formula; symmetry; case; theory; remark; result
cadmium zinc telluride (CdZn3Te4); Cm; (010) face, 4.4 Å thick film; HISS+SOC; -; calculated lowest direct bandgap 3.263 eV
Ge3Si3N8; P-6; -; evGW0@PBEsol; -; "calculated largest Eg near the Fermi energy 5.184 eV; calculated gap between the highest occupied and lowest unoccupied levels 5.184 eV"
lanthanum copper gallium germanide (La2Cu3GaGe4); P-4m2; substitutional Pb impurity at the Ge site (site 1 of 3), 1 out of 16; DFT (r2SCAN); -; substitution energy E_sub 0.92 eV
Sr-Mg-Au-Sn compound Sr3Mg2Au3Sn; Amm2; (010) face, 20.2 Å thick film; WC; -; calculated Eg 0.00 eV
Ge5Si9C2; Pm; neutral Si on the Ge site (next to 2 Ge and 2 Si), 32 atoms per supercell, pure elements as reference; SOGGA11; doubtful: it includes the strain energy of another functional's geometry; E_form -0.13 eV
ZrYPSe; R3m; neutral Se self-interstitial, 28-atom supercell; hybrid DFT (HSE06); -; electronic density of states near the Fermi level (within about 0.4 eV) 0.261 states/eV per atom
Hg5O4Cl2; Ibam; N substituting for O, 1 in 16; SevenNet-l3i5 (machine-learned potential); -; substitution energy E_sub 2.96 eV
Y4ZrN5; I4/m; neutral Zr-on-Y antisite, 30-atom cell; DFT (r2SCAN); -; "average outward displacement of the defect's nearest neighbors -0.090 Å; displacement d_max of the most displaced host atom 0.103 Å"
Zn5S3Se2; Immm; -; DFT (r2SCAN); -; formation energy -0.60 eV atom⁻¹
Ga4AlBN4BiSb; Cm; -; vdW-DF3-opt2; doubtful: it includes the strain energy of another functional's geometry; formation energy -0.07 eV atom⁻¹
Ga-Al compound Ga8Al3; C2/m; (100) face, 4.3 Å thick film; DFT (r2SCAN); -; calculated Eg 0.00 eV
Y8As3Te4S; R-3m; -; PET-OMat-S (machine-learned potential); -; formation energy -1.56 eV atom⁻¹
Co-Ni-Cu compound CoNi2Cu5; R3m; -; DFT (PBEsol); without LO-TO splitting; highest optical phonon frequency at Γ 295 cm⁻¹
ZrTiNbN3; C2/c; (010) surface, 14.0 Å film; DFT (PBEsol); -; electronic density of states near the Fermi level (within about 0.2 eV) 0.410 states/eV per atom
CsPH; P1; neutral vacant H site (3-fold site), 36-atom supercell; hybrid DFT (HSE06); -; "average outward displacement of the defect's nearest neighbors 0.028 Å; displacement d_max of the most displaced host atom 0.140 Å"
L12 Pd3Mn; -; -; MVS; -; magnetic moment 1.24 μ_B/atom
Zr10Si7; P-31m; Ga substituting for Si (6-fold site), 1 in 21; DFT (LDA); doubtful: it includes the strain energy of another functional's geometry; substitution energy E_sub 0.92 eV
Cd2Pb2S3Te; P1; neutral F interstitial, 32-atom supercell; hybrid DFT (HSE06); -; "calculated largest Eg near the Fermi energy 1.287 eV; calculated gap between the highest occupied and lowest unoccupied levels 0.000 eV"
magnesium mercury manganese telluride (MgHg2MnTe4); P-4m2; -; DFT (r2SCAN); -; cell volume per atom 34.1 Å³/atom
Mn2Fe3Pd; C2/m; (010) surface, 5.3 Å film; DFT (r2SCAN); -; magnetic moment 2.83 μ_B/atom
L12 Ir3Nb; -; substitutional Hf impurity at the Ir site, 1 out of 24; DFT (r2SCAN); -; electronic density of states near the Fermi level (within about 0.4 eV) 0.421 states/eV per atom
GaIn7Te3Se5; P3m1; substitutional As impurity at the Se site (site 2 of 5), 1 out of 15; r²SCAN+D3(BJ); doubtful: the moment doesn't fit the electron count, so bands are partly filled on this k-mesh; calculated gap between the highest occupied and lowest unoccupied levels 0.000 eV
Fe4CoAl2; R-3m; -; DFT (r2SCAN); -; "electronic density of states near the Fermi level (within about 0.4 eV) 0.627 states/eV per atom; degree of spin polarisation around EF -37.07 %; largest atomic spin magnetic moment 2.712 Bohr magnetons"
Zr2Hf3S2Se8; Cm; 2D form, 2L; HSEsol+SOC; -; calculated Eg 1.05 eV